{"formula": "monoclinic Br6CsI", "sg": "C2/m", "xc": "TM", "E − E(P-1) [meV atom⁻¹]": 50.89}
{"formula": "cubic CsHg", "sg": "Pm-3m", "xc": "HSE06", "remark": "doubtful", "E − E(P-1) [meV atom⁻¹]": 77.91}
{"formula": "cubic BaIn", "sg": "Pm-3m", "xc": "PET-OMat-S (machine-learned potential)", "E − E(P-1) [meV atom⁻¹]": 19.41}
{"formula": "cubic ClN", "sg": "F-43m", "xc": "LDA", "remark": "doubtful: it includes the strain energy of another functional's geometry", "E − E(P-1) [meV atom⁻¹]": 2434}